- S-covered Mo(100) at a coverage of 7.6 S atoms/nm², starting from the clean surface, reaction H2S(g) → S(surface) + H2(g), lateral cell area of 0.79 nm²: r²SCAN+rVV10 (remark: this method missed its lab check; r2SCAN+rVV10's magnetism here may be an artefact) integral reaction energy at this coverage, averaged from zero coverage -3.10 eV